{"formula": "β-Si3N4(0001) with 6.0 OH and 6.0 NH per nm², after replacing 4.0 OH per nm² by Cl", "case": "1.50 nm² cell", "xc": "r²SCAN+rVV10", "remark": "the starting surface has a lower form", "mean Bader charge (added Cl bonded to 1 Si) [e]": -0.79, "mean Cl-Si bond length (added Cl bonded to 1 Si) [Å]": 2.071}
{"formula": "clean p(2×2)-reconstructed Si(100) surface with asymmetric (buckled) dimers after uptake of 3.4 HBr/nm²", "case": "A = 1.18 nm² per surface cell", "xc": "r²SCAN+rVV10", "mean Bader charge (added H bonded to 1 Si) [e]": -0.65, "mean H-Si bond length (added H bonded to 1 Si) [Å]": 1.489}